Simulation summary

When BaY2N2 [I4/mmm] is calculated with DFT-HSE06, the computed band gap E_g is 0.18 eV. When RuCo2Ni [Cm] (at 4 GPa) is calculated with DFT-PBEsol, the longest Ru bond length in the first coordination shell is 2.529 angstrom and the ΔV/V is -1.614 %. When AgC6F5 [Cmcm] (+2.25% shear deformation between [001] and [100]) is calculated with evGW@r2SCAN, the computed band gap E_g is 5.86 eV. When Y5O7 (yttrium oxide) [C2/m] (+4.5% strain along [010], no Poisson relaxation) is calculated with DFT-r2SCAN, the mean nearest-neighbour distance is 2.292 angstrom, the min. Y–1NN distance is 2.235 angstrom and the longest Y bond length in the first coordination shell is 2.609 angstrom. We ran DFT-HSE06 on FeSbO4 [I4_1md] (+1.2% equibiaxial strain in (001)) and found that its out-of-plane strain ε_⊥ for the (001) orientation is -0.792 %. When Cu2AuGeTe4 [Ama2] is calculated with DFT-r2SCAN, the average DOS within approximately ±0.4 eV of the Fermi level is 0.400 states/eV per atom and the energy relative to the ordered I-42m structure is 8.238 meV/atom. We ran DFT-r2SCAN on the Y-Sc-Zr-Cu compound YScZr6Cu4 [I4mm] and found that its V/N is 19.9 Å^3/atom. When the Au-Cu compound Au7Cu [I4/mmm] is calculated with EAM (force field), the softest optical mode frequency at q = 0 (negative if unstable) is 58.13 cm-1. We ran DFT-PBEsol on LuZrFeGe2 (lutetium zirconium iron germanide) [C2/m] and found that its V/N is 17.1 Å^3/atom. When NbCoSi [R-3m] is calculated with DFT-r2SCAN, the ρ_calc is 6.593 g/cm^3, the mean nearest-neighbour distance is 2.398 angstrom, the a-axis lattice constant is 3.832 angstrom, the unit-cell parameter c is 21.38 angstrom and the average distance from the Nb site to its 10 nearest neighbors is 2.745 angstrom. When ordered Hf0.5Zr0.5Fe2 [F-43m] (-2% strain applied along the [001] axis) is calculated with r2SCAN+rVV10, the average DOS within approximately ±0.2 eV of the Fermi level is 0.532 states/eV per atom, the degree of spin polarisation around E_F is 3.31 %, the largest single-site spin moment (m_max) is 2.433 Bohr magnetons, the orbital part of the moment on the most strongly magnetic element is 0.047 Bohr magnetons, the E_strained − E_unstrained is 3.731 meV/atom and the axial stress under uniaxial loading (tensile positive) is -4.035 GPa. When ordered Sr0.5Ca0.5CuAl3 [Amm2] is calculated with PET-OMat-S (machine-learned potential), the bulk modulus B is 62 GPa. We ran HSE06+D3 on C18H12Br4 [P-1] and found that its a-axis lattice constant is 7.323 angstrom, its b is 7.527 angstrom, its unit-cell parameter c is 8.977 angstrom, its ρ_calc is 2.037 g/cm^3, its mean nearest-neighbour distance is 1.232 angstrom and its min. H–1NN distance is 1.080 angstrom. When Sn8GePb7 [P-4] ((110)-plane biaxial strain: -2.4%, cell clamped out of plane) is calculated with DFT-PBEsol (remark: doubtful: this method may have relaxed the cell to another structure than the given one), the average DOS within approximately ±0.4 eV of the Fermi level is 0.209 states/eV per atom, the E_strained − E_unstrained is 10.52 meV/atom and the average in-plane stress (σ_xx + σ_yy)/2 (tensile > 0) is -1.325 GPa. When NbMoN2 (niobium molybdenum nitride) [P-3m1] is calculated with DFT-PBEsol, the V/N is 10.2 Å^3/atom. When ordered Ba0.5Ca0.5Zn [R3m] is calculated with DFT-PBEsol, the bulk modulus B is 20 GPa.